Simulation summary

Within rev-vdW-DF2, Al1 Br2 Ni1 Te2 (space group P-1) is found to have an average distance between Al and its 6 nearest neighbours of 2.677 Å.

Within r2SCAN meta-GGA, Al1 La4 O12 Y3 (space group P-1) is found to have an average distance between Al and its 6 nearest neighbours of 1.997 Å.

Within r2SCAN meta-GGA, Al1 Ga2 Nb4 O16 Sc1 (space group P1) is found to have an average distance between Al and its 6 nearest neighbours of 1.937 Å.

Al3 In2 N7 Sc2 (space group Cm) was studied in HSE06 hybrid DFT, where its average distance between Al and its 6 nearest neighbours equals 2.136 Å.

Al2 Ga2 S2 Se3 (space group Cm) was studied in r2SCAN meta-GGA, where its average distance between Al and its 6 nearest neighbours equals 2.551 Å and its average distance between Ga and its 6 nearest neighbours equals 2.670 Å.

Al1 Ga1 Hf2 Sb4 Zr10 (space group Imm2) was studied in r2SCAN meta-GGA, where its average distance between Al and its 6 nearest neighbours equals 2.722 Å.